Neutral antisite nitrogen on the carbon sublattice in CN2Zr3 in P-3m1, #164 (relative to the pure elements, supercell of 24 atoms) was studied in PET-OMat-S (machine-learned potential), where its formation energy equals -1.68 eV.

The neutral germanium vacancy in a sheet of GeSb2SeTe3 (relative to the pure elements, supercell of 28 atoms) was studied in WC (remark: doubtful: it includes the strain energy of another functional's geometry), where its formation energy equals 1.55 eV.

The neutral antimony vacancy (next to 6 Au and 3 Cu) in gold copper antimonide (AuCuSb) in Pmm2, #25 (relative to the pure elements, supercell of 24 atoms) was studied in r2SCAN (remark: doubtful: it includes the strain energy of another functional's geometry), where its formation energy equals 0.31 eV.

The neutral selenium vacancy in titanium(II) selenide (TiSe) in Pnma, #62 (32-atom simulation cell, Se-rich chemical potentials) was studied in PBEsol, where its formation energy equals 4.08 eV.

A neutral carbon self-interstitial in CCsN in Amm2, #38 (relative to the pure elements, supercell of 36 atoms) was studied in r2SCAN (remark: doubtful: it includes the strain energy of another functional's geometry), where its formation energy equals 0.79 eV.

A neutral H interstitial in LaAlO3 in Imma (40-atom cell, from the pure elements) was studied in PBE, where its formation energy equals 3.49 eV.

The neutral aluminum vacancy in magnesium zinc aluminum oxide (MgZnAl4O8) in F-43m, #216 (relative to the pure elements, supercell of 28 atoms) was studied in PBE+D3 (remark: doubtful: it includes the strain energy of another functional's geometry), where its formation energy equals 11.85 eV.

The neutral germanium vacancy (site 3 of 3) in CGe3 in P-6m2, #187 (32-atom simulation cell, Ge-rich chemical potentials) was studied in MACE-MPA-0 (machine-learned potential), where its formation energy equals 0.44 eV.

The neutral selenium vacancy (site 1 of 3) in SSe3W2 in P3m1, #156 (relative to the pure elements, supercell of 24 atoms) was studied in MACE-MPA-0+D3(BJ) (machine-learned potential), where its formation energy equals 2.80 eV.

The neutral hafnium vacancy in dihafnium sulfide (Hf2S) in P63/mmc, #194 (24-atom simulation cell, S-rich chemical potentials) was studied in PET-OMat-S (machine-learned potential), where its formation energy equals 1.17 eV.

Within PBE, a neutral tellurium self-interstitial in GeSnTe2 in Pm, #6 (relative to the pure elements, supercell of 24 atoms) (remark: doubtful: it includes the strain energy of another functional's geometry) is found to have a formation energy of 3.53 eV.

Within PBE+D3(BJ), the neutral tellurium vacancy in S2SeTeZr2 in P3m1, #156 (relative to the pure elements, supercell of 24 atoms) is found to have a formation energy of 1.56 eV.

A neutral Co vacancy in CoSn2 in I4/mcm (24-atom cell, Sn-rich) was studied in PBEsol, where its formation energy equals 0.23 eV.

Within SevenNet-l3i5 (machine-learned potential), neutral antisite nickel on the silicon sublattice (next to 1 Co and 3 Ni) in cobalt nickel silicide (CoNiSi4) in P-1, #2 (relative to the pure elements, supercell of 36 atoms) is found to have a formation energy of -0.04 eV.

The neutral aluminum vacancy in CuPt-ordered AlInP2 in R3m, #160 (relative to the pure elements, supercell of 28 atoms) was studied in LDA (remark: doubtful: it includes the strain energy of another functional's geometry), where its formation energy equals 4.09 eV.

Within LAK, a neutral Al vacancy (site 2 of 2) in dhcp Al in P63/mmc (48-atom cell, from the pure elements) (remark: doubtful: it includes the strain energy of another functional's geometry) is found to have a formation energy of 0.79 eV.

The neutral tin vacancy in spinel dicadmium stannate (relative to the pure elements, supercell of 28 atoms) was studied in LAK (remark: doubtful: it includes the strain energy of another functional's geometry), where its formation energy equals 10.83 eV.

A neutral Al-on-Ga antisite (site 1 of 2) in InGa2AlSb4 in R3m (32-atom cell, from the pure elements) was studied in PET-MAD-S 1.6 (machine-learned potential), where its formation energy equals -0.05 eV.

Neutral copper in an interstitial position in Pt4SSe3Te4 in P3m1, #156 (relative to the pure elements, supercell of 36 atoms) was studied in PET-MAD-S 1.6 (machine-learned potential) (remark: doubtful: it includes the strain energy of another functional's geometry), where its formation energy equals 1.08 eV.

Within PBEsol, neutral antisite germanium on the silicon sublattice in Ge6SiSn in P3m1, #156 (relative to the pure elements, supercell of 32 atoms) (remark: doubtful) is found to have a formation energy of -0.16 eV.

Neutral antisite selenium on the gallium sublattice (site 2 of 2) in 3R-gallium monoselenide (biaxially strained by -1% in the (0001) plane, supercell of 28 atoms, gallium-rich) was studied in LDA (remark: doubtful: it includes the strain energy of another functional's geometry), where its formation energy equals 3.93 eV.

Within PBE, the neutral titanium vacancy (site 2 of 3) in titanium orthosilicate (TiSiO4) in P2, #3 (relative to the pure elements, supercell of 36 atoms) is found to have a formation energy of 14.71 eV.

A neutral Zr vacancy in Zr2N in P42/mnm (24-atom cell, N-rich) was studied in MACE-MPA-0 (machine-learned potential), where its formation energy equals 1.50 eV.

The neutral germanium vacancy in lanthanum indium tin germanide (La4InSnGe4) in P4/m, #83 (relative to the pure elements, supercell of 30 atoms) was studied in r2SCAN+SOC (remark: doubtful: it includes the strain energy of another functional's geometry), where its formation energy equals 1.42 eV.

The neutral nitrogen vacancy (site 4 of 7) in tungsten molybdenum nitride (W6MoN7) in Cm, #8 (relative to the pure elements, supercell of 42 atoms) was studied in PBE, where its formation energy equals -0.43 eV.

A neutral Y vacancy (next to 6 Te) in YTeF in R-3m (24-atom cell, from the pure elements) was studied in PBEsol (remark: doubtful), where its formation energy equals 5.29 eV.

Neutral antisite zirconium on the rhodium sublattice in C16 RhZr2 (24-atom simulation cell, Rh-rich chemical potentials) was studied in LDA (remark: doubtful: it includes the strain energy of another functional's geometry), where its formation energy equals 3.32 eV.

Within PBEsol, neutral antisite thallium on the palladium sublattice (site 3 of 3) in D023 Pd3Tl (32-atom simulation cell, Pd-rich chemical potentials) is found to have a formation energy of 1.34 eV.

Within r2SCAN, the neutral tin vacancy (site 1 of 3) in silver tin antimonide (Ag12Sn3Sb) in Pmm2, #25 (relative to the pure elements, supercell of 32 atoms) (remark: doubtful) is found to have a formation energy of 1.06 eV.

Neutral antisite arsenic on the antimony sublattice (site 2 of 2) in AsGa4PSb2 in P3m1, #156 (relative to the pure elements, supercell of 32 atoms) was studied in PBE (remark: doubtful: it includes the strain energy of another functional's geometry), where its formation energy equals -0.63 eV.

The neutral antimony vacancy in a sheet of InSbTe3 (relative to the pure elements, supercell of 20 atoms) was studied in PBEsol, where its formation energy equals 1.96 eV.

Within PBE+D3, the neutral indium vacancy in indium gallium selenide (InGa3Se4) in P3m1, #156 (relative to the pure elements, supercell of 32 atoms) (remark: doubtful: it includes the strain energy of another functional's geometry) is found to have a formation energy of 2.94 eV.